Calculated properties

r2SCAN meta-GGA predicts that B on Si's site next to a vacancy of O in α-quartz SiO2 in P3221 (charge 0, C1 symmetry, atom: the defect's B, with 3 O as neighbours) has an Einstein frequency along the stiffest axis (all other atoms fixed) of 1134 cm^-1, an Einstein wavenumber along the intermediate principal axis (all other atoms fixed) of 1111 cm^-1 and a single-atom vibrational frequency in the softest direction with all other atoms frozen of 576 cm^-1.